Computed values

Formula & System & Method & Remark & Apparent barrier (transition state vs. separated reactants) [eV] \\
\hline
amorphous SiO2 with 4.1×10¹⁴ OH/cm² & reaction O-H* + CCTBA → O-Co2(CO)6(C6H10·H)* (CCTBA = dicobalt hexacarbonyl tert-butylacetylene), A = 1.45 nm² per cell & ωB97M-V//r2SCAN+rVV10 & r2SCAN+rVV10 missed its lab check on barriers; its electronic state is in doubt; one patch of a glass that a learned potential made; the reference surface relaxed to a lower form; the slab has a lower form & 0.09 \\